DFT results

formula, space group, case, functional, remark, result, measured
tetragonal TiTaWAl, "P4mm, no. 99", -, HISS+SOC, -, computed band gap Eg 0.0 eV, -
orthorhombic PtRhCu₂, "Cmmm, no. 65", -, optB86b-vdW, -, density of states within about 0.2 eV of the Fermi energy 1.434 states/eV per atom; average Fermi velocity 2.704 10⁵ m/s, -
orthorhombic TiZrGe, "Pmm2, no. 25", -, DFT-PBEsol, -, bulk elastic modulus 128 GPa, -
rhombohedral ordered HgS₀.₈Te₀.₂, "R3m, no. 160", -, DFT-PBEsol, -, computed band gap Eg 0.0 eV, -
trigonal CaMg₂P₂, "P-3m1, no. 164", -, DFT-PBEsol, -, directional harmonic mean hole mass ⟨1/mh*⟩⁻¹ 0.328 mₑ; G_VRH 43.52 GPa; isotropic Young's modulus in the Voigt–Reuss–Hill (VRH) scheme 105.2 GPa; C11 122.3 GPa; C12 40.74 GPa, -
trigonal ScIn₃Ga₂N₆, "P3m1, no. 156", -, DFT-PBEsol, -, directional harmonic mean hole mass ⟨1/mh*⟩⁻¹ 0.353 mₑ; G_VRH 59.71 GPa; isotropic Young's modulus in the Voigt–Reuss–Hill (VRH) scheme 158.1 GPa; C11 235.8 GPa; C12 108.9 GPa, -
monoclinic HfO₂, -, -, TM, -, computed band gap Eg 4.0 eV, "band gap 6.0 eV (monoclinic, approximate)"
cubic AuNi, "Pm-3m, no. 221", -, r²SCAN+rVV10, -, volume per atom 14 Å3/atom, -
tetragonal LiSr₂CuO₄, "P4/mmm, no. 123", -, hybrid DFT (HSE06), -, E_form -1.9 eV atom⁻¹, -
CaPdAlSi2, I-4m2, -, LAK, -, E_form -0.5 eV atom⁻¹, -
hexagonal Ti₄ZnInC₂, "P-6m2, no. 187", -, DFT (r2SCAN), -, lowest optical phonon frequency at Γ (imaginary shown as negative) 75.58 cm⁻¹, -
orthorhombic CaYIr₂Ga, "Imm2, no. 44", "+3% shear, axes [001] and [100]", PET-MAD-S 1.6 (machine-learned potential), without LO-TO splitting, ω_max(Γ) 231 cm⁻¹, -
tetragonal ordered Zr₀.₅Ti₀.₅NiGe₂, "P4mm, no. 99", P = 5 GPa, DFT (r2SCAN), -, computed band gap Eg 0.0 eV, -
SrPbWMoO8, I-4, -, BEEF-vdW, -, E_form -2.3 eV atom⁻¹, -
tetragonal ZrNi₂Si₂, "I4/mmm, no. 139", -1.5% (110) biaxial strain, DFT (r2SCAN), -, out-of-plane strain normal to (110) 1.427 %, -
rhombohedral MgZn₆Se₇, "R3m, no. 160", -, DFT (r2SCAN), -, volume per atom 23 Å3/atom, -
LuAgO2, P63/mmc, -, DFT (r2SCAN), without LO-TO splitting, ω_max(Γ) 661 cm⁻¹, -
trigonal ordered Sn₀.₂₅Ge₁.₇₅C, "P3m1, no. 156", -, PET-MAD-S 1.6 (machine-learned potential), -, lowest optical phonon frequency at Γ (imaginary shown as negative) 51.17 cm⁻¹, -
cubic Li₃PO₄, "P-43m, no. 215", -, SevenNet-0 (machine-learned potential), -, E_form -2.3 eV atom⁻¹, Li3PO4 (phase not stated): formation enthalpy -2095.8 kJ/mol (298.15 K)
YNi2Si2, I4/mmm, -, PBEsol+SOC, -, computed band gap Eg 0.0 eV, -
cubic ScPtCoIn, "F-43m, no. 216", -, GAM, -, Debye temperature from elastic constants 332.6 K, -
LaZrTaO6, P-31c, on the lattice of LaTiTaO6, DFT-PBEsol, without LO-TO splitting, ω_max(Γ) 772 cm⁻¹, -
tetragonal In₂Ga₂BAs₅, "I-4m2, no. 119", +1.5% [110] uniaxial strain, PET-OMAD-S (machine-learned potential), -, lowest optical phonon frequency at Γ (imaginary shown as negative) 44.61 cm⁻¹, -
hexagonal CaZnOS, "P6₃mc, no. 186", -1.5% [11-20] uniaxial strain, MACE-MPA-0 (machine-learned potential), -, total energy per atom referenced to zero strain 1.208 meV/atom; uniaxial stress σ (positive in tension) -1.479 GPa, -
BaMgAsF, P4/nmm, -, DFT (r2SCAN), without LO-TO splitting, ω_max(Γ) 321 cm⁻¹, -
α-MgH₂, -, -, DFT-PBEsol, without LO-TO splitting, ω_max(Γ) 1485 cm⁻¹, -
rhombohedral Ag₃AuTe₂, "R32, no. 155", -, DFT-PBEsol, -, C44 -0.15 GPa, -
rhombohedral BaGeF, "R-3m, no. 166", -, r²SCAN+rVV10, -, density of states within about 0.2 eV of the Fermi energy 0.086 states/eV per atom, -
trigonal ordered CdS₀.₂₅Se₀.₇₅, "P3m1, no. 156", -, LDA+U, -, computed minimum direct energy gap 0.407 eV, -
CsMgBeI5, P1, -, hybrid DFT (HSE06), -, computed minimum direct energy gap 4.803 eV, -
monoclinic RbLiMgO₂, "C2/m, no. 12", -, r²SCAN+D3(BJ)-ATM, doubtful, directional harmonic mean hole mass ⟨1/mh*⟩⁻¹ 3.337 mₑ, -
rhombohedral Ni₂Ag₃, "R-3m, no. 166", -, TM, -, net spin moment 0.1 μ_B/atom, -